murashkoite (FeP), applied [010]–[001] shear of +3.38%; DFT-PBEsol; mean NN distance: 2.215 Å; minimum distance from Fe to its nearest neighbors: 2.215 Å; distance from iron to the furthest atom in its first coordination sphere: 2.326 Å